We ran MS2 on Ag [R-3m] (under 8 GPa pressure) and found that its mean density of states in a window of roughly ±0.2 eV centred on EF is 0.268 states/eV per atom and its avg. Fermi velocity vF is 13.10 10⁵ m/s.